At the PET-OMAD-S (machine-learned potential) level, BiSb3Te6 [Imm2] shows a V/N of 31.1 Å³/atom.

According to rMS-RPBEl, Pt5Pd3Mo4 [C2] has a computed energy band gap of 0.00 eV.

At the r2SCAN meta-GGA level, Bi substituting for S (site 3 of 3) in Cu2ZnSnS4 [Pmn21] (1 in 16) shows a substitution energy of 2.60 eV.

At the MACE-MPA-0 (machine-learned potential) level, a (010)-oriented surface of MoW2Ta [Imm2] (d_slab = 9.0 Å) shows a surface energy σ of 3.07 J/m².